Computed values

| formula | symmetry | system | functional | remark | result |
|---|---|---|---|---|---|
| ordered PbS₀.₂Se₀.₈ | #87 | - | PBEsol | - | mean atomic volume 27.9 A^3/atom |
| In₃Ga₃AlSb₇ | #8 | - | r²SCAN+D3(BJ) | - | theoretical occupied-unoccupied gap 0.042 eV |
| ZrVSe4 | P2/m | sheet, 1 layer | PET-OMat-S (machine-learned potential) | doubtful: it includes the strain energy of another functional's geometry | formation energy -0.96 eV/atom |
| Mg₄NiCu₂ | #166 | (0001) facet, 7.0 Å slab | r2SCAN | - | D(E) averaged from about 0.2 eV below to about 0.2 eV above E_F 0.579 states/eV per atom |
| Hf2VS4Se2 | P-3m1 | neutral V vacancy, 36-atom cell, from the pure elements | r²SCAN+D3(BJ) | - | energy of formation 4.50 eV |
| ScPd₇As₂ | #139 | - | PET-OMat-S (machine-learned potential) | - | bulk modulus 135 GPa |
| MoIr₃Al₂ | #123 | (110) facet, 4.1 Å slab | vdW-DF3-opt1 | - | E_vac − E_F 5.09 eV |
| Hf2Fe3Sn | P63/mmc | neutral Hf vacancy, 36-atom cell | PBEsol+DMFT | - | largest screened d-shell local moment in the paramagnetic phase 1.287 μ_B; max. d-shell μ_inst 2.131 μ_B |
| Ba₂Ca₇ | #162 | Hf_Ca defect (next to 6 Ba and 6 Ca), Hf doping level: 4.76% | vdW-DF2 | - | D(E) averaged from about 0.4 eV below to about 0.4 eV above E_F 1.476 states/eV per atom |
| Pb₂Sn₂SSe₃ | #99 | (110) facet, 6.0 Å slab | HSE06 | - | valence band maximum below the vacuum level 4.39 eV |
| CaPt₇Sb₂P₂ | #139 | V_Sb⁰ defect, 24-atom host supercell, chemical potentials taken from the elemental phases | r²SCAN+SOC | doubtful: it includes the strain energy of another functional's geometry | energy of formation 2.44 eV |
| MgNb₂S₄ | #58 | (001) facet, 8.4 Å slab | TASK | - | conduction band minimum below the vacuum level 3.58 eV |